| compound | system | theory | remark | result |
|---|---|---|---|---|
| amorphous SiO<sub>2</sub> surface bearing 4.1 OH groups per nm² | reaction O-[C6H12BO2]* + MoCl5 → O-MoCl4* + [C6H12BO2]Cl at a full inhibitor layer of pinacolborane (bound by HBpin + H* → BC6H12O2* + H2; 2.8 per nm²), 1.45 nm² cell, gas at 10 Pa | transition-state theory on r2SCAN+rVV10 | not checked against measurements; one patch of a glass that a learned potential made; the reference layer relaxed to a lower form; the slab has a lower form; with estimated vibrations | activation energy for reaction out of the adsorbed state from the Arrhenius equation at 400 °C 2.06 eV; log₁₀ of the Arrhenius prefactor for the surface reaction starting from the adsorbed state, in s⁻¹, at 400 °C 12.2; log10 k<sub>fwd</sub> (k<sub>fwd</sub> in s⁻¹, adsorbed reactant) at 400 °C -3.2; log10 of the reverse rate constant in s⁻¹ at 400 °C 7.2; log10 of the reaction probability per surface collision at 400 °C -16.2 |
| clean (0001) facet of Co | reaction Ru(C6H6)(chd) → C12H13Ru* + H* (by C-H scission; Ru(C6H6)(chd) = (benzene)(1,3-cyclohexadiene)ruthenium), 0.84 nm² cell, gas at 10 Pa | transition-state theory on optB88-vdW//r2SCAN+rVV10 | r2SCAN+rVV10 missed its lab check on sticking probabilities; a higher saddle may lie on the way; crowded by its periodic images; the adsorbed molecule has a nearly broken bond | activation energy for reaction out of the adsorbed state from the Arrhenius equation at 250 °C 1.05 eV; log10 k<sub>fwd</sub> (k<sub>fwd</sub> in s⁻¹, adsorbed reactant) at 250 °C 2.8 |
| clean TiN(100) | reaction RuO4 → RuO4* (between the inhibitors) at a full inhibitor layer of acetylacetone (enol) (bound by Hacac → C5H7O2* + ½ H2; 3.4 per nm²), 1.78 nm² cell, gas at 10 Pa | transition-state theory on optB88-vdW//r2SCAN+rVV10 | not checked against measurements; each molecule is taken to wait as the bound ion; from a constrained structure, not a true saddle; its electronic state is in doubt; the adsorbed precursor is ionized, so this holds only at about one per cell; the top may be a constrained point on the way into the layer; with estimated vibrations | activation energy for reaction out of the adsorbed state from the Arrhenius equation at 250 °C 1.06 eV; log10 k<sub>fwd</sub> (k<sub>fwd</sub> in s⁻¹, adsorbed reactant) at 250 °C 1.8 |
| amorphous Al<sub>2</sub>O<sub>3</sub> surface bearing 7.2 OH groups per nm² | reaction O-H* + GeCl4 → O-GeCl3* + HCl, 1.11 nm² cell, gas at 10 Pa | transition-state theory on rev-vdW-DF2//r2SCAN+rVV10 | this method missed its lab check on sticking probabilities; includes a surface proton's move; one patch of a glass that a learned potential made; the slab has a lower form | activation energy for reaction out of the adsorbed state from the Arrhenius equation at 250 °C 0.13 eV; log10 k<sub>fwd</sub> (k<sub>fwd</sub> in s⁻¹, adsorbed reactant) at 250 °C 11.2 |
| clean (110) facet of W | reaction Mo(NMe2)4 → C8H23MoN4* + H* (by C-H scission; Mo(NMe2)4 = tetrakis(dimethylamido)molybdenum) at a full inhibitor layer of acetylacetone (enol) (bound by Hacac → C5H7O2* + ½ H2; 2.7 per nm²), 1.48 nm² cell, gas at 10 Pa | transition-state theory on optB88-vdW//r2SCAN+rVV10 | not checked against measurements; with estimated vibrations | activation energy for reaction out of the adsorbed state from the Arrhenius equation at 250 °C 1.73 eV; log10 k<sub>fwd</sub> (k<sub>fwd</sub> in s⁻¹, adsorbed reactant) at 250 °C -8.0; log10 of the reaction probability per surface collision at 250 °C -19.2 |
| amorphous HfO<sub>2</sub> surface bearing 6.7 OH groups per nm² | reaction OH* + iPrOH → OiPr* + H2O (iPrOH = isopropanol), 1.19 nm² cell, gas at 10 Pa | transition-state theory on rev-vdW-DF2//r2SCAN+rVV10 | this method missed its lab check on sticking probabilities; one patch of a glass that a learned potential made | activation energy for reaction out of the adsorbed state from the Arrhenius equation at 250 °C 0.38 eV; log10 k<sub>fwd</sub> (k<sub>fwd</sub> in s⁻¹, adsorbed reactant) at 250 °C 9.1; log10 of the reverse rate constant in s⁻¹ at 250 °C 10.3; log10 of the reaction probability per surface collision at 250 °C -0.8 |
| clean (111) facet of Cu | reaction Ru(EtCp)2 → C14H17Ru* + H* (by C-H scission; Ru(EtCp)2 = bis(ethylcyclopentadienyl)ruthenium) at a full inhibitor layer of pivalic acid (bound by tBuCOOH → C5H9O2* + ½ H2; 3.4 per nm²), 1.48 nm² cell, gas at 10 Pa | transition-state theory on rev-vdW-DF2//r2SCAN+rVV10 | not checked against measurements; an unconfirmed saddle; the inhibitors move aside, over an unknown barrier; with estimated vibrations | activation energy for reaction out of the adsorbed state from the Arrhenius equation at 250 °C 2.20 eV; log10 k<sub>fwd</sub> (k<sub>fwd</sub> in s⁻¹, adsorbed reactant) at 250 °C -7.4; log10 of the reverse rate constant in s⁻¹ at 250 °C 11.9; log10 of the reaction probability per surface collision at 250 °C -22.0 |
| clean Si(100)-p(2×2) with buckled dimers | reaction B2H6 → B2H5* + H*, 1.18 nm² cell, gas at 10 Pa | transition-state theory on HSE06-D3(BJ)//r2SCAN+rVV10 | r2SCAN+rVV10 missed its lab check on sticking probabilities; a lower path may exist; other bonds change too | activation energy for reaction out of the adsorbed state from the Arrhenius equation at 250 °C 0.01 eV; log10 k<sub>fwd</sub> (k<sub>fwd</sub> in s⁻¹, adsorbed reactant) at 250 °C 11.6; log10 of the reverse rate constant in s⁻¹ at 250 °C -1.6; log10(r<sub>fwd</sub> / s⁻¹) per site at 250 °C, reverse reaction neglected 4.4 |